DFT (r2SCAN) gives monoclinic Cs<sub>3</sub>Fr<sub>2</sub>HBr<sub>4</sub> (space group Cm) (remark: doubtful: the cell and its end members may not have kept one structure) an energy of mixing ΔE<sub>mix</sub> (reference states: Fr<sub>5</sub>HBr<sub>4</sub> and Cs<sub>5</sub>HBr<sub>4</sub>, both in space group I4/m) of 0.920 meV atom⁻¹.